DFT results

Formula  Space group  measured  Method  Enthalpy of formation [eV atom⁻¹]
GeNi5  C2/m, no. 12  -  BEEF-vdW  -0.15
MgBeCu2F8  P-1  -  HSE06  -2.59
AsIn5N4  Imm2, no. 44  -  r2SCAN  -0.04
Se4Sn5Te  I4/mmm, no. 139  -  r2SCAN  -0.36
NiRh2Ta  P4/mmm, no. 123  -  LDA  -0.54
GaP  P-6m2  GaP (F-43m): formation enthalpy = -101 kJ/mol  r2SCAN  0.15
Cs2GeCl2I2  I4/mmm  -  PBEsol  -1.41
AlGaIn2O6  P-6m2, no. 187  -  r2SCAN  -2.26
AsBi3Te6  R3m, no. 160  -  MACE-MPA-0+D3(BJ) (machine-learned potential)  -0.18
Al2BiLaO6  R3, no. 146  -  r2SCAN  -2.93
Al2Ca2MgSe6  P1, no. 1  -  PBEsol  -1.19
MgPb2S2SnTe2  P2/m, no. 10  -  r²SCAN+rVV10  -0.62